Computed values

Calculations on Al_1 on Re(0001) with r2SCAN+rVV10 yield an adatom–Re bond length (shortest) at the lowest-barrier diffusion transition state of 2.50 angstrom, a transition-state height above the clean surface's topmost atom, for the lowest-barrier hop of 2.03 angstrom, a q<sub>Bader</sub> at the saddle point of the easiest hop of 1.00 e and a magnitude of the adatom's Hirshfeld magnetic moment (spin only) at the easiest hop's transition state of 0.00 μB.